- CdI2-type VTe$_{2}$, under +2.25% shear between [1$\bar{1}$00] and [11$\bar{2}$0]: r2SCAN meta-GGA net magnetic moment μ 0.43 μB per atom
- Cu$_{2}$GeS$_{4}$ in I$\bar{4}$2m: GGA-PBEsol E$_{f}$ -0.25 eV per atom
- CuAl3As2Se2 in P-4m2: GGA-PBEsol Θ$_{D}$ (elastic) 332.6 K
- PdBaAs$_{2}$ in Cmcm: GGA-PBEsol lowest zone-centre optic mode frequency (negative when imaginary) 67.83 cm-1
- AlMgCa in Imma: SevenNet-0 (machine-learned potential) (remark: without LO-TO splitting) maximum zone-center phonon frequency (no LO-TO splitting) 263 cm-1
- D022 Ga$_{3}$Nb, under uniaxial strain of -0.8% in the [001] direction: PBEsol+DMFT largest lasting magnetic moment of any d shell in the paramagnetic regime 0.065 μ_B, largest instantaneous d-electron local moment 1.712 μ_B, QP mass enhancement 1.084
- ordered In$_{0.8}$Al$_{0.2}$P$_{0.2}$As$_{0.8}$ in R3m, -3% strain along [11$\bar{2}$0], no Poisson relaxation: r2SCAN meta-GGA total energy per atom referenced to zero strain 8.809 meV/atom, uniaxial stress (+ tensile, − compressive) -3.597 GPa
- MnAu$_{2}$GeSe$_{4}$ in I$\bar{4}$2m: DFT-LDA (remark: doubtful: it includes the strain energy of another functional's geometry) E$_{f}$ 0.03 eV per atom
- Al$_{2}$Ga$_{2}$B$_{3}$P$_{7}$ in Imm2: r2SCAN meta-GGA lowest zone-centre optic mode frequency (negative when imaginary) 90.56 cm-1
- GaPbTlF$_{6}$ in P3: PET-MAD-S 1.6 (machine-learned potential) K$_{0}$ 17 GPa
- Sn$_{2}$PdLaSi in I4mm: HSE06 hybrid DFT density of states within about 0.2 eV of the Fermi energy 0.215 states/eV per atom
- NiNb$_{5}$ in Cmmm, at a pressure of 15 GPa: r2SCAN meta-GGA a 4.455 Å, cell length b 13.03 Å, unit cell dimension c 3.225 Å, calculated density 9.285 g/cm3, mean nearest-neighbour distance 2.660 Å, shortest Ni–neighbor distance in the first coordination shell 2.660 Å